Computed values

Mo2S3Te (Cm), sheet, 1 layer; HSE06@PBE; calculated Eg^dir 2.022 eV
AlGaInP3 (No. 44); DFT-PBEsol; orientationally averaged effective hole mass (harmonic average) 0.232 m₀; isotropic shear modulus μ (Hill approximation) 41.98 GPa; modulus of elasticity (Hill average) 107.0 GPa
ordered PtS0.75Se1.25 (No. 156), antimony on the platinum site (SbPt) (site 4 of 4), 1 of 12 replaced; rev-vdW-DF2; lattice constant a 3.704 Å; unit-cell edge length c 20.34 Å; average distance from the dopant site to its 6 nearest neighbors 2.731 Å; relative variation of the volume per atom 2.311 %
AuIn (P4/mmm), (110) surface, 8.0 Å film; revPBE; density of states N(E) averaged over approximately EF ± 0.2 eV 0.319 states/eV per atom